Simulation summary

Formula & Space group & Functional & Result & lab value \\
\hline
PdSe & P42/m & DFT-HSE06 & calculated direct band gap 0.69 eV; calculated E$_{gap}$ with SO coupling 0.29 eV; calculated lowest direct energy gap with spin–orbit effects 0.68 eV & band gap 0.2 eV (thermal gap) \\
Nd2O3 & Ia-3 & DFT-r2SCAN & minimum Nd–O interatomic distance 2.37 angstrom & - \\
CrCoIr$_3$ & P-1, No. 2 & DFT-r2SCAN & mean Bader effective charge Q$_B$ of Cr 1.02 e; mean Bader effective charge Q$_B$ of Co 0.40 e; mean Bader effective charge Q$_B$ of Ir -0.47 e & - \\
Na$_2$UTiN$_4$ & P2/m, No. 10 & DFT-r2SCAN & electron band mass 1.50 m_0 & - \\
Ba$_2$Zr$_3$S$_8$ & C2/m, No. 12 & r²SCAN+rVV10 & electron band mass 1.00 m_0 & - \\
C$_6$H$_4$CoN$_4$O$_2$ & P2$_1$2$_1$2$_1$, No. 19 & r²SCAN+rVV10 shifted to the HSE06 gap & refractive index n (λ → ∞) 1.79; electronic contribution to the dielectric constant 3.19; real part of the complex refractive index at 589 nm 1.83; birefringence in the long-wavelength limit 0.371; birefringence at a wavelength of 589 nm 0.400; Abbe number 27 & - \\
C$_{12}$H$_8$O$_2$ & P2$_1$/c, No. 14 & r²SCAN+rVV10 & heat of formation -0.07 eV atom⁻¹ & - \\
Sr2TiMoO6 & Pmmm & r²SCAN+U & Sr 4d PDOS at E$_F$ (states/eV/Sr atom) 0.009; Ti 3d PDOS at E$_F$ (states/eV/Ti atom) 0.010; Mo 4d PDOS at E$_F$ (states/eV/Mo atom) 0.40; O 2p PDOS at E$_F$ (states/eV/O atom) 0.033 & - \\